First-principles data

At the PBE level, kotulskite (PdTe) (space group P63/mmc) shows a DOS within ~0.4 eV of E$_F$ of 0.513 states/eV per atom.

At the LDA level, NbWSSe$_3$ (space group Pmm2) (remark: doubtful: the cells may differ in a second way, such as a distortion that only some of them made, so their differences needn't come from the stated change) shows a DOS within ~0.4 eV of E$_F$ of 0.429 states/eV per atom.

According to r2SCAN, Cu$_{Ni}$ in Ni3Sn-type ZrNi$_3$ (1 of 18 replaced) has a DOS within ~0.4 eV of E$_F$ of 0.349 states/eV per atom.

According to r2SCAN, Si$_{C}$ (next to 3 Hf and 3 W) in Hf$_3$WAl$_2$C$_2$ (space group P3m1) (12.5% Si doping) has a DOS within ~0.4 eV of E$_F$ of 0.309 states/eV per atom.

According to PBE, Bi$_{Si}$ (site 3 of 3) in Pt$_4$Si$_3$Ge (space group Pm) (with 8.33% bismuth and -3% equibiaxial strain parallel to (001) in the ordered crystal's frame) has a DOS within ~0.4 eV of E$_F$ of 0.330 states/eV per atom.

According to r2SCAN, a neutral N vacancy in HfTaN2 (space group P-6m2) (36-atom cell) has a DOS within ~0.4 eV of E$_F$ of 0.347 states/eV per atom.

At the PBEsol level, Sn$_3$SiGe$_4$ (space group P$\bar{4}$3m) shows a DOS within ~0.4 eV of E$_F$ of 0.062 states/eV per atom and an energy relative to the composition-weighted average of SiGe and SnGe in their F$\bar{4}$3m forms of 28.61 meV/atom.

At the LDA (VWN) level, NiSi (space group Pmmn) (+0.75% biaxial strain in the (001) plane) shows a DOS within ~0.4 eV of E$_F$ of 0.293 states/eV per atom.

At the PBEsol level, Sc$_4$AlRu$_3$ (space group Im$\bar{3}$m) shows a DOS within ~0.4 eV of E$_F$ of 0.635 states/eV per atom, a G$_{VRH}$ of 60.90 GPa, an E$_{Hill}$ of 159.2 GPa, a maximum zone-centre vibrational frequency of the computational cell of 386.2 cm^-1, an energy relative to the composition-weighted average of ScRu and ScAl in their Pm$\bar{3}$m forms of -13.79 meV/atom and an isotropic Poisson ratio (VRH) of 0.307.

According to PBEsol, Ga substituting for In in AlIn (space group R-3m) (1 in 16) (remark: doubtful: the k-mesh, or the interpolation on it, may be too coarse) has a DOS within ~0.4 eV of E$_F$ of 0.344 states/eV per atom.

At the PBE level, Ni$_{Ru}$ in fcc Ru (1 of 27 replaced) shows a DOS within ~0.4 eV of E$_F$ of 1.018 states/eV per atom.

According to PW91, TiNbC$_2$ (space group R$\bar{3}$m) has a DOS within ~0.4 eV of E$_F$ of 0.322 states/eV per atom.

According to LDA, a neutral Hf vacancy in HfZr3N4 (space group C2/m) (32-atom cell) has a DOS within ~0.4 eV of E$_F$ of 0.263 states/eV per atom.

At the PBEsol level, neutral V$_{C}$ in α-Nb$_2$C (space group Pnma) (24 atoms/cell) shows a DOS within ~0.4 eV of E$_F$ of 0.601 states/eV per atom.

According to r2SCAN, Fe$_{Rh}$ (4-fold site) in MgRh$_6$As$_4$ (space group P$\bar{6}$m2) (1 of 18 replaced) has a DOS within ~0.4 eV of E$_F$ of 0.472 states/eV per atom.

According to r2SCAN, W$_{Ti}$ in TiCoNiAl (space group P4mm) (25% W doping) has a DOS within ~0.4 eV of E$_F$ of 0.745 states/eV per atom.

According to revTPSS, Hf$_{Ti}$ in O3-NaTiO$_2$ (25% Hf doping) has a DOS within ~0.4 eV of E$_F$ of 0.480 states/eV per atom.

At the r2SCAN level, Ge$_3$Si$_2$C (space group P3m1) shows a DOS within ~0.4 eV of E$_F$ of 0.079 states/eV per atom.

At the r2SCAN level, SmScCo$_4$ (space group F$\bar{4}$3m) shows a DOS within ~0.4 eV of E$_F$ of 1.955 states/eV per atom, a spin polarization around the Fermi energy of 28.97 % and a highest spin magnetic moment among all atomic sites of 5.091 μ_B.

According to LDA, neutral V$_{C}$ (site 1 of 4) in Sn$_5$C$_4$Ge (space group Cm) (30 atoms/cell) has a DOS within ~0.4 eV of E$_F$ of 0.188 states/eV per atom.

According to PBEsol, HfW$_2$TiO$_8$ (space group P2/m) has a DOS within ~0.4 eV of E$_F$ of 0.525 states/eV per atom.

According to r2SCAN, Nb substituting for W in W2MoSi6 (space group Fmmm) (1 in 6) has a DOS within ~0.4 eV of E$_F$ of 0.155 states/eV per atom.

At the WC level, WTaGe$_2$Si$_2$ (space group F222) shows a DOS within ~0.4 eV of E$_F$ of 0.366 states/eV per atom.

According to LDA, Bi$_{Ge}$ in Si$_2$GeSn (space group P3m1) (1 of 9 replaced) has a DOS within ~0.4 eV of E$_F$ of 0.198 states/eV per atom.

At the PBEsol level, a neutral C vacancy (site 2 of 3) in Si2CGe (space group Pm) (24-atom cell) shows a DOS within ~0.4 eV of E$_F$ of 0.199 states/eV per atom.

According to GFN1-xTB (tight binding), B substituting for C in Ge7C (space group P-3m1) (16.7% B) (remark: doubtful: this method may have relaxed the cell to another structure than the given one) has a DOS within ~0.4 eV of E$_F$ of 0.174 states/eV per atom.

According to PBE, Mg substituting for Ti in Ba2TiNbO6 (space group P4/mmm) (1 in 4) has a DOS within ~0.4 eV of E$_F$ of 0.129 states/eV per atom.

According to r2SCAN+rVV10, neutral V$_{Bi}$ in BiCu (space group P6$_3$/mmc) (32 atoms/cell) (remark: doubtful) has a DOS within ~0.4 eV of E$_F$ of 0.377 states/eV per atom.

At the LDA level, GaAl$_7$ (space group R$\bar{3}$m) shows a DOS within ~0.4 eV of E$_F$ of 0.379 states/eV per atom.

According to LDA, Sn$_{Si}$ (next to 3 Ni and 6 Pd) in PdNiSi (space group P31m) (1 of 9 replaced) has a DOS within ~0.4 eV of E$_F$ of 0.235 states/eV per atom.

At the r2SCAN level, SrAg$_2$Si$_2$ (space group I4/mmm) shows a DOS within ~0.4 eV of E$_F$ of 0.290 states/eV per atom.

According to r2SCAN, In$_3$GaAs$_2$Sb$_2$ (space group Pm) has a DOS within ~0.4 eV of E$_F$ of 0.369 states/eV per atom.